Calculated properties

| crystal | system | theory | remark | perpendicular kinetic energy E⊥ of SiF₂ at 235.35 fs [eV] | perpendicular kinetic energy E⊥ of SiF₂ at 295.35 fs [eV] | perpendicular kinetic energy E⊥ of SiF₂ at 361.56 fs [eV] |
|---|---|---|---|---|---|---|
| α-quartz SiO2(0001) with 9.7 F per nm² | recoil ejection of SiF2 from the surface, single trajectory, recoil energy 17.83 eV, whole SiF₂ group kicked along the outward surface normal, 2 Si–O bonds to the surface, group's Si atom 1.29 Å below the topmost atom, 1.44 nm² cell, 0 K | r2SCAN molecular dynamics | may be off, as the trajectory didn't conserve energy well | 0.16 | 0.15 | 0.39 |